{"compound": "amorphous HfO2 with 6.7 OH per nm²", "system": "acetone adsorbed, 1.19 nm² cell", "method": "optB88-vdW//r2SCAN+rVV10", "remark": "not checked against measurements; one patch of a glass that a learned potential made", "molecular adsorption energy (negative if bound) [eV]": -1.08}